Simulation summary

- AlZn4Ca2Ge3 (P-4m2, #115), Si_Ge defect (5-fold site), 1 in 12: r2SCAN lattice constant a 4.169 Å, lattice constant c 10.82 Å, mean distance from the doped site to its 5 nearest neighbours 2.488 Å, change in volume per atom -0.372 %
- In3GaSb4 (Cm), Sn substituting for Sb (site 6 of 8), 1 in 24: r2SCAN lattice constant a 7.900 Å, lattice constant b 4.569 Å, lattice constant c 29.95 Å, mean distance from the doped site to its 4 nearest neighbours 2.736 Å, change in volume per atom -0.137 %
- TaTlFr2O4 (Imm2, #44), S_O defect (5-fold site), 6.25% S: HSE06 lattice constant a 6.575 Å, lattice constant b 9.337 Å, lattice constant c 7.256 Å, mean distance from the doped site to its nearest neighbour 2.340 Å, change in volume per atom 4.806 %
- Zn3CdSe2Te2 (P3m1, #156), Sb_Te defect (next to 3 Cd and 1 Zn), 12.5% Sb: r2SCAN lattice constant a 4.199 Å, lattice constant c 14.15 Å, mean distance from the doped site to its 4 nearest neighbours 2.691 Å, change in volume per atom -0.494 %
- Sn5Ge8Si (Imm2, #44), In_Ge defect (site 6 of 8), 1 in 16: r2SCAN lattice constant a 4.231 Å, lattice constant b 4.221 Å, lattice constant c 42.61 Å, mean distance from the doped site to its 4 nearest neighbours 2.697 Å, change in volume per atom 1.419 %
- ZnGeO3 (Pnma), S substituting for O (4-fold site), 1 in 24: HSE06 lattice constant a 5.095 Å, lattice constant b 7.508 Å, lattice constant c 5.013 Å, mean distance from the doped site to its 4 nearest neighbours 2.237 Å, change in volume per atom 3.722 %
- CaBa2S3 (P-3m1, #164), Sb_S defect (next to 3 Ba and 3 Ca), 1 in 12: r2SCAN lattice constant a 4.436 Å, lattice constant c 10.75 Å, mean distance from the doped site to its 6 nearest neighbours 3.234 Å, change in volume per atom 3.207 %
- ordered Sn0.25Ge0.75 (I-42d, #122): r2SCAN lattice constant a 5.910 Å, lattice constant c 11.76 Å
- BiCdCsBr6 (P312, #149): r2SCAN lattice constant a 7.320 Å, lattice constant c 8.141 Å
- CuNiRhTa (I-4m2, #119): r2SCAN lattice constant a 3.815 Å, lattice constant c 7.286 Å, density 12.72 g/cm³, mean distance to the nearest neighbour 2.637 Å, shortest distance between two atoms 2.637 Å
- V2NbTaO10 (P1, #1): HSE06 lattice constant a 3.700 Å, lattice constant b 7.489 Å, lattice constant c 7.586 Å
- MgCo2P2 (I4/mmm), Ca substituting for Mg, 1 in 5: r2SCAN lattice constant a 3.740 Å, lattice constant c 9.105 Å, mean distance from the doped site to its 16 nearest neighbours 2.926 Å, change in volume per atom 1.744 %
- Ge16SnSe15 (Cm): r²SCAN+rVV10 lattice constant a 9.074 Å, lattice constant b 15.23 Å, lattice constant c 11.03 Å
- Ga17ZnRu6Sc6 (Fm-3m, #225): r2SCAN lattice constant a 12.42 Å
- tetradymite-type Sb2SeTe2, In_Sb defect, 1 in 14: r²SCAN+D3(BJ) lattice constant a 4.193 Å, lattice constant c 30.52 Å, mean distance from the doped site to its 6 nearest neighbours 2.908 Å, change in volume per atom -0.360 %
- ScLiK2Cl6 (I4/m, #87), Cs_K defect, 1 in 10: r2SCAN lattice constant a 6.991 Å, lattice constant c 10.26 Å, mean distance from the doped site to its 8 nearest neighbours 3.484 Å, change in volume per atom 1.228 %